{"compound": "clean m-ZrO2(-111)", "system": "recoil ejection of O from the surface, PKA: outermost O with 2 O–Zr bonds to the surface, direction: outward normal, cell: 1.33 nm², temperature: 0 K", "method": "r²SCAN molecular dynamics", "remark": "not checked against measurements", "estimated final outward KE of ejected O following a recoil of 10.6 eV [eV]": 0.38, "estimated final outward KE of ejected O following a recoil of 13.49 eV [eV]": 3.49}
{"compound": "amorphous SiO2 with 1.4 free OH per nm²", "system": "recoil ejection of O from the surface, kick along the outward normal to the O atom, which has 2 O-Si bonds to the surface and lies 0.64 Å below the highest atom, 1.45 nm² cell at 0 K", "method": "r²SCAN molecular dynamics", "remark": "not checked against measurements; a learned potential made the glass", "estimated final outward KE of ejected O following a recoil of 11.25 eV [eV]": 0.40, "estimated final outward KE of ejected O following a recoil of 13.29 eV [eV]": 2.80}
{"compound": "bare wurtzite ZnO(10-10)", "system": "recoil ejection of O from the surface, PKA: outermost O with 3 O–Zn bonds to the surface, direction: outward normal, cell: 1.34 nm², temperature: 0 K", "method": "r²SCAN molecular dynamics", "remark": "not checked against measurements", "estimated final outward KE of ejected O following a recoil of 7.07 eV [eV]": 0.23, "estimated final outward KE of ejected O following a recoil of 9.05 eV [eV]": 2.40}
{"compound": "bare α-Al2O3(0001)", "system": "recoil ejection of O from the surface, kick 25° from the outward normal at a random open azimuth to the O atom, which has 3 O-Al bonds to the surface and lies 0.14 Å below the highest atom, 1.37 nm² cell at 0 K", "method": "r²SCAN molecular dynamics", "remark": "not checked against measurements", "estimated final outward KE of ejected O following a recoil of 14.09 eV [eV]": 0.02, "estimated final outward KE of ejected O following a recoil of 14.86 eV [eV]": 1.07}